Q: What does DFT-PBEsol give for an interstitial Cl atom in zinc-blende BP (F4̄3m, cubic) (in the q = +1 charge state) (remark: from a small supercell, whose images affect the defect strongly)?
A: The on-site force constant of Cl (softest direction) is 3.2 eV/Å², the on-site force constant of Cl (intermediate direction) is 16.3 eV/Å² and the on-site force constant of Cl (stiffest direction) is 42.9 eV/Å².